compound, system, functional, remark, segregation energy ΔE_seg from a bulk Rh substitutional site (negative if bound) [eV]
Al at the Σ5 (001) twist grain boundary in fcc Rh, "solute at the Rh site with the most free volume, 1 atom per 0.72 nm²", r²SCAN, this method missed its lab check, 0.02